Task: estimate the r²SCAN+U result for TiFe2Sr3O9 in P-3m1.
Answer: average Bader volume of Sr 15.2 Å3, average Bader volume of Fe 6.7 Å3, average Bader volume of Ti 6.6 Å3 and average Bader volume of O 12.0 Å3

Task: estimate the r2SCAN result for Zn2IrSr3 in Pnma.
Answer: average Bader volume of Sr 24.0 Å3, average Bader volume of Ir 35.4 Å3 and average Bader volume of Zn 36.5 Å3

Task: estimate the r2SCAN result for AuCuMgLa in F-43m.
Answer: average Bader volume of La 21.5 Å3, average Bader volume of Mg 8.0 Å3, average Bader volume of Cu 24.7 Å3 and average Bader volume of Au 33.0 Å3

Task: estimate the r²SCAN+U+rVV10 result for Tl2V3Br8 in C2/m.
Answer: average Bader volume of Tl 33.2 Å3, average Bader volume of V 12.3 Å3 and average Bader volume of Br 34.9 Å3

Q: What does r2SCAN give for Ga3Ag4MgLa2 in P-4m2?
A: The average Bader volume of La is 24.0 Å3, the average Bader volume of Mg is 7.5 Å3, the average Bader volume of Ag is 25.2 Å3 and the average Bader volume of Ga is 20.3 Å3.

Task: estimate the r2SCAN result for Ca2MgZn4Ge3 in P-4m2.
Answer: average Bader volume of Ca 14.5 Å3, average Bader volume of Mg 7.0 Å3, average Bader volume of Zn 19.7 Å3 and average Bader volume of Ge 26.1 Å3

Task: estimate the r2SCAN result for Zn2Cu2BaAs3 in Cmcm.
Answer: average Bader volume of Ba 25.9 Å3, average Bader volume of Cu 14.5 Å3, average Bader volume of Zn 14.6 Å3 and average Bader volume of As 24.9 Å3

Q: What does r2SCAN give for Ni5GeB2 in I4/mcm?
A: The average Bader volume of Ni is 10.1 Å3, the average Bader volume of Ge is 12.9 Å3 and the average Bader volume of B is 7.2 Å3.

Q: What does r²SCAN+rVV10 give for Sr2CaZn2Ge2 in R-3m?
A: The average Bader volume of Sr is 29.9 Å3, the average Bader volume of Ca is 14.4 Å3, the average Bader volume of Zn is 21.1 Å3 and the average Bader volume of Ge is 31.7 Å3.

Q: What does r²SCAN+rVV10 give for VRb2TeSe2 in C2/m?
A: The average Bader volume of Rb is 29.8 Å3, the average Bader volume of V is 11.9 Å3, the average Bader volume of Te is 55.0 Å3 and the average Bader volume of Se is 42.1 Å3.

Q: What does r2SCAN give for Fe4Zr3Ge2 in P-62m?
A: The average Bader volume of Zr is 14.3 Å3, the average Bader volume of Fe is 15.1 Å3 and the average Bader volume of Ge is 20.9 Å3.

Task: estimate the r2SCAN result for RhLuSr3O6 in R-3c.
Answer: average Bader volume of Sr 16.1 Å3, average Bader volume of Lu 12.5 Å3, average Bader volume of Rh 11.5 Å3 and average Bader volume of O 13.6 Å3

Task: estimate the r2SCAN result for Zn2Au3Nb in P4/mmm.
Answer: average Bader volume of Nb 14.4 Å3, average Bader volume of Au 20.0 Å3 and average Bader volume of Zn 11.6 Å3

Task: estimate the r2SCAN result for SnHfMg2N4 in P2/m.
Answer: average Bader volume of Mg 4.9 Å3, average Bader volume of Hf 10.1 Å3, average Bader volume of Sn 10.9 Å3 and average Bader volume of N 14.8 Å3

Q: What does r2SCAN give for K3CaP2O8 in C2/m?
A: The average Bader volume of K is 18.8 Å3, the average Bader volume of Ca is 11.5 Å3, the average Bader volume of P is 2.8 Å3 and the average Bader volume of O is 16.7 Å3.

Task: estimate the r²SCAN+rVV10 result for NdTlTe2 in R-3m.
Answer: average Bader volume of Tl 32.1 Å3, average Bader volume of Nd 21.6 Å3 and average Bader volume of Te 44.8 Å3